Compound	Case	Functional	Remark	Fermi-referenced Mo 3d5/2 XPS binding energy calibrated to a single measured peak [eV]	Mo 3d5/2 binding energy shift relative to the substrate peak [eV]	Mo 3d5/2 BE shift from the substrate line (initial-state part only) [eV]	Mo 3d5/2 core-level shift from the substrate line (final-state part only) [eV]
bare Mo(110)	surface Mo atom (bonded to 10 Mo, and to Se of the adsorbate; level with the adsorbate-free surface's top heavy atom; one of 3 alike) beside reacted H2Se (split into Se (on Mo) and 2 × H (on Mo)), coverage 0.89 per nm²	r2SCAN ΔSCF on r2SCAN+rVV10 geometries	its lab check passed, but had no case like this; other products may be lower	227.78	-0.12	-0.01	-0.11